DFT results

crystal; space group; functional; result
PdS4Sn; P2/m, no. 10; r2SCAN+rVV10; formation energy -0.38 eV per atom
CdF9K3Ni2; P-3m1, no. 164; r2SCAN+U; magnetic moment 0.00 μB per atom
TaRuAu; I4mm; r²SCAN; states at the Fermi level 0.089 per eV per atom
AgLa2S4; P2_1/c, no. 14; r²SCAN; "mean Bader charge (Ag) 0.31 e; mean Bader charge (La) 1.92 e; mean Bader charge (S) -1.04 e"